bare TiN(100) versus amorphous Al2O3 with 7.2 OH per nm², initial uptake of tricarbonyl(cycloheptatriene)molybdenum after the inhibitor butylphosphonic acid (100 Pa; a layer with a one-molecule gap in each cell wherever it stays), precursor at 10 Pa; transition-state theory on r²SCAN+rVV10 (no better than guessing on published processes) (remark: this method missed its lab check on sticking probabilities; first steps on ideal surfaces, not a film's selectivity; one patch of a glass that a learned potential made; the slab has a lower form; this approach missed its lab check on selectivity; uptake on TiN(100) is rough); log10 of the uptake rate on TiN(100) over that on Al2O3 (150 °C): -16.4